When rhombohedral Sc$_{4}$NiRh$_{2}$Ag (R$\bar{3}$m) is calculated with r²SCAN, the real part of the dielectric constant at a wavelength of 633 nm is -3.7 and the imaginary part of the dielectric function at 633 nm is 8.6. When tetragonal SrRh$_{2}$Sn$_{2}$ (I4/mmm) is calculated with r²SCAN, the real part of the dielectric constant at a wavelength of 633 nm is -0.21 and the imaginary part of the dielectric function at 633 nm is 14. We ran r²SCAN on monoclinic Mg$_{3}$Pd$_{2}$In$_{4}$ (C2/m) and found that its real part of the dielectric constant at a wavelength of 633 nm is -15 and its imaginary part of the dielectric function at 633 nm is 21. We ran r²SCAN on monoclinic NiAuSn$_{4}$ (P2$_{1}$/c) and found that its real part of the dielectric constant at a wavelength of 633 nm is -14 and its imaginary part of the dielectric function at 633 nm is 33. We ran r²SCAN on tetragonal TiPdIn$_{2}$ (P4/mmm) and found that its real part of the dielectric constant at a wavelength of 633 nm is 1.6 and its imaginary part of the dielectric function at 633 nm is 14. We ran r²SCAN on cubic Ta$_{2}$VW (Fm$\bar{3}$m) and found that its real part of the dielectric constant at a wavelength of 633 nm is 1.7 and its imaginary part of the dielectric function at 633 nm is 17. When hexagonal Hf$_{3}$RhPd$_{2}$Al$_{3}$ (P$\bar{6}$2m) is calculated with r²SCAN, the real part of the dielectric constant at a wavelength of 633 nm is 5.8 and the imaginary part of the dielectric function at 633 nm is 31. When monoclinic Ti$_{4}$CN (P2/m) is calculated with r²SCAN, the real part of the dielectric constant at a wavelength of 633 nm is 4.2 and the imaginary part of the dielectric function at 633 nm is 17. We ran r²SCAN on orthorhombic ZnGa$_{2}$Sn (Cmcm) and found that its real part of the dielectric constant at a wavelength of 633 nm is -49 and its imaginary part of the dielectric function at 633 nm is 39. When hexagonal LaCu$_{6}$Ga$_{4}$ (P$\bar{6}$m2) is calculated with r²SCAN, the real part of the dielectric constant at a wavelength of 633 nm is -11 and the imaginary part of the dielectric function at 633 nm is 15. We ran r²SCAN on tetragonal CaSc$_{4}$Zn$_{5}$ (P4/mmm) and found that its real part of the dielectric constant at a wavelength of 633 nm is 0.68 and its imaginary part of the dielectric function at 633 nm is 15. We ran r²SCAN on orthorhombic Mg$_{5}$Sn$_{3}$ (Cmmm) and found that its real part of the dielectric constant at a wavelength of 633 nm is -11 and its imaginary part of the dielectric function at 633 nm is 36.